DFT results

monoclinic ZrO2 (space group P21/c), C on O's site next to Si on Zr's site, charge -2, at a 4-fold site of O, C1 symmetry, atom: the defect's Si, with 3 O and 1 C as neighbours | r2SCAN (remark: the structure may be metastable in r2SCAN) | Einstein wavenumber ν̃_E in the stiffest direction with the remaining atoms held fixed 587 cm^-1 | Einstein wavenumber along the intermediate principal axis (all other atoms fixed) 579 cm^-1 | lowest principal Einstein frequency of the atom with the rest of the lattice held fixed 504 cm^-1